Calculations on the reaction Ru(Me-amd)2(CO)2(g) + 2 Al(CH3)3(g) → Ru(s) + 2 Al(Me-amd)(CH3)2(g) + C2H6(g) + 2 CO(g) (Me-amd: N,N'-dimethylacetamidinate) with ωB97M-V with measured sublimation enthalpies (remark: this method missed its lab check) yield a ΔH_298K for the reaction of -3.06 eV.

With ωB97M(2) with measured sublimation enthalpies, we obtain for the reaction Rh(C2H4)2Cp(g) + 9 HCOOH(g) → Rh(s) + 18 CO(g) + 31/2 H2(g) (remark: the same calculation in ωB97M-V missed its lab check) a ΔH_298K for the reaction of 12.88 eV.

Calculations on the reaction MoCl5(g) + 5/4 CH3OH(g) → Mo(s) + 5/4 CO(g) + 5 HCl(g) with ωB97M(2) with measured sublimation enthalpies (remark: the same calculation in ωB97M-V missed its lab check) yield a ΔH_298K for the reaction of 0.57 eV.

With ωB97M-V with measured sublimation enthalpies, we obtain for the reaction Ir(C2H4)2Cp(g) + 9 NH3(g) → Ir(s) + 9 HCN(g) + 31/2 H2(g) (remark: this method missed its lab check) a ΔH_298K for the reaction of 15.43 eV.